Calculations on a shorted thin-film capacitor of wurtzite-structured Al₀.₆₇Sc₀.₃₃N(0001) with Ti-terminated TiN(111) as top and bottom electrodes (8 cation planes thick, ordered alloy with zigzag chains of the rarer cation, rock-salt TiN strained to fit the film, abrupt single-domain model, at the interface that the polarization points toward) with r2SCAN+rVV10 (remark: not checked against measurements; the electrode is strained by up to 5.6%) yield an areal number density of film Sc to electrode Ti contacts of 25.3 per nm², a d_min(Sc_film–Ti_electrode) of 2.77 Å, an average Sc(film)–Ti(electrode) contact distance of 3.68 Å, an areal number density of film Al to electrode Ti contacts of 21.7 per nm², a d_min(Al_film–Ti_electrode) of 3.00 Å and an average Al(film)–Ti(electrode) contact distance of 3.02 Å.